First-principles data

1. NiPdGeSi (No. 11), (010) face, slab thickness = 5.1 Å: DFT-r2SCAN (remark: doubtful: it includes the strain energy of another functional's geometry) surface energy 1.4 J/m2